We ran r2SCAN on C on O's site next to La on Hf's site in monoclinic HfO2 (space group P21/c) (on the O site with 3 Hf neighbours at a mean 2.08 Å, net spin 1 μB at charge +2 and 2 μB at charge +1, in a metastable form at charge +1) (remark: it has rearranged away from the named sites; one charge is never the lowest (negative U); a lower electronic state was found; the host also self-traps holes; such energies were too low in their lab check) and found that its E_em for hole capture at q = +1 (vertical, if radiative) is 2.20 eV and its vertical excitation energy from the VBM to the defect level, initial charge state +2 is 4.17 eV.

When the P_O defect in beta-Ga₂O₃ (space group C2/m) (O site type: 3 × Ga at mean 1.91 Å, spin polarization 1 μB at q = +2 and 0 μB at q = +1, metastable minimum used for q = +1) is calculated with r2SCAN (remark: one charge is never the lowest (negative U); such energies were too low in their lab check), the E_em^vert (e⁻ capture, initial q = +2) is 0.59 eV and the vertical optical ionization energy, electron to the conduction band, initial charge state +1 is 2.72 eV.

When the Nb_Al defect in alpha-Al₂O₃ (M_tot = 0 μ_B at q = +2, M_tot = 1 μ_B at q = +1) is calculated with r2SCAN (remark: such energies were too low in their lab check), the E_em^vert (e⁻ capture, initial q = +2) is 3.03 eV, the vertical optical ionization energy, electron to the conduction band, initial charge state +1 is 5.38 eV, the E_em for hole capture at q = +1 (vertical, if radiative) is 1.77 eV and the vertical excitation energy from the VBM to the defect level, initial charge state +2 is 4.12 eV.

We ran DD-r2SCAN on the Ta_Hf defect in HfZrO₄ (space group Pc) (M_tot = 1 μ_B at q = -2, M_tot = 0 μ_B at q = -3) (remark: one charge is never the lowest (negative U); a lower electronic state was found; the host also self-traps holes; such values missed their lab check) and found that its E_em for hole capture at q = -3 (vertical, if radiative) is 4.37 eV.

When the V_C–S_C center in 4H-SiC (at the h site of C and the k site of C, spin moment 1 μB in charge state +3 and 0 μB in charge state +2) is calculated with HSE06 (remark: the pair isn't bound at some charges; such energies were too low in their lab check), the E_em^vert (e⁻ capture, initial q = +3) is 1.99 eV, the vertical optical ionization energy, electron to the conduction band, initial charge state +2 is 3.13 eV and the vertical excitation energy from the VBM to the defect level, initial charge state +3 is 1.15 eV.

When the V_In–Mg_Zn center in InGaZnO₄ (space group P2/m) (cation-ordered model, 6-fold O-coordinated In site, mean neighbour distance 2.19 Å, spin moment 1 μB at charge -2 and 0 μB at charge -3) is calculated with DD-r2SCAN (remark: the same atoms are lower as another defect; the pair isn't bound at some charges; such values missed their lab check), the E_em^vert (e⁻ capture, initial q = -2) is 0.57 eV, the vertical optical ionization energy, electron to the conduction band, initial charge state -3 is 3.15 eV, the E_em for hole capture at q = -3 (vertical, if radiative) is 0.93 eV and the vertical excitation energy from the VBM to the defect level, initial charge state -2 is 3.51 eV.

We ran r2SCAN on the Nᵢ–Bi_Si center in Si-I (M_tot = 0 μ_B at q = +2, M_tot = 1 μ_B at q = +1) (remark: one charge would lose its carrier to a band; such energies were too low in their lab check) and found that its E_em^vert (e⁻ capture, initial q = +2) is 0.76 eV.

We ran HSE06 on the Sr_Zr defect in m-ZrO₂ (N↑ − N↓ equivalent to 2 μB at q = +2 and 1 μB at q = +1, higher-lying local minimum at q = +1) (remark: the same atoms are lower as another defect; such energies were too low in their lab check) and found that its E_em^vert (e⁻ capture, initial q = +2) is 3.49 eV.